When an O vacancy holding one H in amorphous In-Ga oxide (In:Ga = 2:1) (electron chemical potential at the CBM, 18 sampled sites that can bind excess electrons) is calculated with HISS (remark: a learned potential made the glass; not checked against measurements), the percentage of sites whose stable charge state is +1 is 100 %. We ran HSE06 (relaxed in HSE06) on amorphous aluminum tin zinc oxide (Al:Sn:Zn = 1:2:4 in atomic ratio) with interstitial hydrogen (electron chemical potential at the CBM, 12 sampled sites that can bind excess electrons) (remark: a learned potential made the glass; not checked against measurements) and found that its percentage of sites whose stable charge state is +1 is 83 % and its percentage of sites whose stable charge state is -1 is 17 %.